First-principles data

Task: estimate the HSE06 on r2SCAN geometries result for an O atom (bonded to 2 In and 1 Zn; 3.94 Å from the defect) at interstitial H (charge -1; as H on metal; nearest metals In at 1.8 Å, Zn at 2.1 Å, In at 2.8 Å, Ga at 3.1 Å and Zn at 3.3 Å) in amorphous InGaZnO4 generated with a cooling rate of 270 K/ps (remark: such values missed their lab check; a learned potential made the glass; usually not the lowest form at this charge; includes a lasting rearrangement of the glass).
Answer: quadrupole coupling C_Q of ¹⁷O 5.49 MHz